Simulation summary

## Sc5Pd4Zn(110) surface [P4/mmm, tetragonal], 9.2 Å thin film
HSE results
remark: doubtful: it includes the strain energy of another functional's geometry
surface energy: 1.24 J/m²

## RhCo(100) surface [I41/amd, tetragonal], 3.6 Å thin film
GGA-PBEsol results
surface energy: 2.68 J/m²

## Ca3SnSe4(110) surface [P4/mmm, tetragonal], 5.9 Å thin film
r²SCAN results
surface energy: 0.35 J/m²

## Cd2OS(010) surface [Cm, monoclinic], 5.8 Å thin film
MACE-MPA-0 (machine-learned potential) results
surface energy: 0.47 J/m²

## α-osmium tetraphosphide(010) surface, 4.7 Å thin film
MACE-MPA-0 (machine-learned potential) results
surface energy: 1.29 J/m²

## strontium trisulfide(100) surface [Aea2, orthorhombic], 6.7 Å thin film
PET-OMat-S (machine-learned potential) results
surface energy: 0.24 J/m²

## RuNi5(010) surface [Pmmn, orthorhombic], 15.0 Å thin film
HSE results
remark: doubtful: it includes the strain energy of another functional's geometry
surface energy: 1.77 J/m²

## MgVN2 [R-3m], (10-10) surface, 4.2 Å film
r2SCAN+D3(BJ)-ATM results
remark: doubtful: it includes the strain energy of another functional's geometry
surface energy: 3.38 J/m²

## Cr3Rh4(100) surface [I4/mmm, tetragonal], 6.6 Å thin film
GGA-PBEsol results
remark: doubtful
surface energy: 2.79 J/m²

## Ti10Sn7(10-10) surface [P-31m, trigonal], 14.1 Å thin film
HSE results
remark: doubtful: it includes the strain energy of another functional's geometry
surface energy: 1.64 J/m²

## ScAgF4 [P21/c], (010) surface, 5.2 Å film
HSE results
remark: doubtful: it includes the strain energy of another functional's geometry
surface energy: 0.18 J/m²

## CuAu5Sn4 [I4], (110) surface, 11.8 Å film
PET-MAD-S 1.6 (machine-learned potential) results
surface energy: 0.56 J/m²